DFT results

## H2O2 on the clean rutile SnO2(110) surface, coverage 0.78 per nm², intact
r²SCAN+rVV10 results
remark: at best metastable, as a reacted form is lower in r2SCAN+rVV10
shortest bond from adsorbate O to surface Sn: 2.22 Å
r_min(H···O), hydrogen bond O–H···O with adsorbate as H donor: 1.65 Å
maximum change in O–H bond length upon adsorption: 0.052 Å
largest Δd(O-O) on adsorption: 0.008 Å